At the Boltzmann equation in r2SCAN+U level, BaF7FeMn in P21/c, no. 14 (remark: without scattering by spins) shows a ratio of the lattice thermal conductivity in r2SCAN+U at 300 K in the best direction to that in the worst of 1.2, a lattice thermal conductivity in r2SCAN+U at 300 K in the worst direction of 1.01 W/(m K) and a mean lattice thermal conductivity at 300 K by the Boltzmann equation in r2SCAN+U of 1.09 W/(m K).